First-principles data

PdAuIn in R-3m, (11-20) surface, 4.4 Å film by DFT (r2SCAN) → mean NN distance 2.694 angstrom, slab thickness between the outermost nuclei 2.895 angstrom, shortest interatomic distance 2.656 angstrom
BaRu2O6(11-20) slab in P-31m, film thickness 5.3 Å by DFT (r2SCAN) → mean NN distance 1.897 angstrom, slab thickness between the outermost nuclei 4.694 angstrom, shortest interatomic distance 1.723 angstrom
Bi2O2BrI in P4mm, sheet, 2 layers by r²SCAN+D3(BJ) → mean NN distance 2.646 angstrom, thickness between the outermost atoms 14.73 angstrom, mean interlayer spacing ⟨d⟩ 8.815 angstrom
Rb2TiBr4I2 in C2/m, (110) surface, 12.4 Å film by hybrid DFT (HSE06) → mean NN distance 2.801 angstrom, slab thickness between the outermost nuclei 10.06 angstrom, shortest interatomic distance 2.480 angstrom
VCo3, (0001)-oriented film, ~14 Å thick, outermost Co replaced by Ni by DFT (PBEsol) → mean NN distance 2.392 angstrom, thickness between the outermost atoms 11.93 angstrom, minimum distance d_min from a substitution site to any atom in the rest of the slab 2.445 angstrom
CaCo4Sn6 in I-42m, (001) surface, 9.3 Å film by DFT (r2SCAN) → mean NN distance 2.576 angstrom, slab thickness between the outermost nuclei 8.835 angstrom, shortest interatomic distance 2.456 angstrom
MgB2, (10-11)-oriented film, ~11 Å thick, outermost Mg replaced by Al by DFT (PBEsol) → mean NN distance 1.936 angstrom, thickness between the outermost atoms 8.751 angstrom, minimum distance d_min from a substitution site to any atom in the rest of the slab 2.298 angstrom
CoSeBr in C2/m, two-dimensional crystal, 1 ML by r²SCAN+rVV10 → mean NN distance 2.369 angstrom, thickness between the outermost atoms 2.823 angstrom, a-axis lattice constant 3.427 angstrom, unit-cell edge length b 6.134 angstrom
Ag4Sn(1 1 0) slab in I4/m, film thickness 4.6 Å by DFT (r2SCAN) → mean NN distance 2.845 angstrom, slab thickness between the outermost nuclei 3.272 angstrom, shortest interatomic distance 2.842 angstrom
HfCu2In(1 1 0) slab in Fm-3m, film thickness 4.5 Å by DFT (r2SCAN) → mean NN distance 2.713 angstrom, slab thickness between the outermost nuclei 2.807 angstrom, shortest interatomic distance 2.646 angstrom
TaMoSi(1 0 0) slab in Pnma, film thickness 6.8 Å by DFT (r2SCAN) → mean NN distance 2.494 angstrom, slab thickness between the outermost nuclei 5.432 angstrom, shortest interatomic distance 2.374 angstrom
BaAg2SnS2Se2(1 0 0) slab in C2, film thickness 12.3 Å by hybrid DFT (HSE06) → mean NN distance 2.563 angstrom, slab thickness between the outermost nuclei 11.45 angstrom, shortest interatomic distance 2.393 angstrom
RhNi3Si2(0 1 0) slab in Pmc21, film thickness 20.7 Å by DFT (r2SCAN) → mean NN distance 2.275 angstrom, slab thickness between the outermost nuclei 19.27 angstrom, shortest interatomic distance 2.189 angstrom
ordered Mg0.5Cd0.5S(1 1 0) slab in Pmc21, film thickness 14.1 Å by hybrid DFT (HSE06) → mean NN distance 2.432 angstrom, slab thickness between the outermost nuclei 12.12 angstrom, shortest interatomic distance 2.326 angstrom
TiNb2(0 0 1) slab in I4/mmm, film thickness 9.6 Å by DFT (r2SCAN) → mean NN distance 2.775 angstrom, slab thickness between the outermost nuclei 7.779 angstrom, shortest interatomic distance 2.748 angstrom
Ti2As(0 0 1) slab in Pnma, film thickness 8.1 Å by DFT (r2SCAN) → mean NN distance 2.565 angstrom, slab thickness between the outermost nuclei 6.350 angstrom, shortest interatomic distance 2.521 angstrom
NiCu4, (110)-oriented film, thickness ≈ 8 Å, indexed as {210} in the underlying cubic cell, Co substituted for the outermost Cu by DFT (PBEsol) → mean NN distance 2.376 angstrom, thickness between the outermost atoms 6.725 angstrom, minimum distance d_min from a substitution site to any atom in the rest of the slab 2.314 angstrom
wolframite-type MgMoO4(0 0 1) slab, film thickness 9.8 Å by hybrid DFT (HSE06) → mean NN distance 1.805 angstrom, slab thickness between the outermost nuclei 9.680 angstrom, shortest interatomic distance 1.737 angstrom
NbNiAs, (100)-oriented film, ~9 Å thick, outermost As replaced by Sb by DFT (PBEsol) → mean NN distance 2.425 angstrom, thickness between the outermost atoms 9.729 angstrom, minimum distance d_min from a substitution site to any atom in the rest of the slab 2.474 angstrom
Sr4Sb2O(1 0 0) slab in I4mm, film thickness 12.3 Å by DFT (r2SCAN) → mean NN distance 2.800 angstrom, slab thickness between the outermost nuclei 10.57 angstrom, shortest interatomic distance 2.468 angstrom
HgP2(11-20) slab in P63/mmc, film thickness 6.6 Å by DFT (PBEsol) → mean NN distance 2.374 angstrom, slab thickness between the outermost nuclei 5.278 angstrom, shortest interatomic distance 2.157 angstrom
Fe5Ni(0 1 0) slab in C2/m, film thickness 14.6 Å by DFT (PBEsol) (remark: not the ground state; doubtful) → mean NN distance 2.410 angstrom, slab thickness between the outermost nuclei 13.70 angstrom, shortest interatomic distance 2.393 angstrom
Hf2CoAu(0 1 0) slab in P21/m, film thickness 8.3 Å by DFT (r2SCAN) → mean NN distance 2.544 angstrom, slab thickness between the outermost nuclei 6.394 angstrom, shortest interatomic distance 2.465 angstrom
SrPtAl2(11-20) slab in R-3m, film thickness 8.6 Å by DFT (PBEsol) → mean NN distance 2.675 angstrom, slab thickness between the outermost nuclei 6.904 angstrom, shortest interatomic distance 2.434 angstrom